Simulation summary

Formula; System; Theory; Remark; Result
α-cristobalite SiO₂(101) at a single-silanol coverage of 4.9 groups/nm²; etch step (*O)3SiF + HF(g) + MeOH(g) → (*O)2SiF2 + *OH + CH3OH(g) (HF breaking the Si-O back bond, with MeOH as the proton's relay), 1.63 nm² cell; rev-vdW-DF2//r²SCAN+rVV10; "not checked against measurements; a better way to the gas may need less"; E_des of the gaseous product 0.58 eV
amorphous InGaZnO4 of low density (5.53 g/cm³); "Zn atom (bonded to 4 O; 3.98 Å from the defect) at an O vacancy (charge 0; the missing O was bonded to 2 In and 1 Ga; nearest metals In at 1.9 Å, In at 2.0 Å, Ga at 2.9 Å, Zn at 3.9 Å and Zn at 4.0 Å)"; r²SCAN; "such values missed their lab check; a learned potential made the glass; the sign means little, as η is near 1"; "⁶⁷Zn quadrupolar coupling constant C_Q 22.7 MHz; asymmetry parameter η of the electric field gradient tensor 0.96"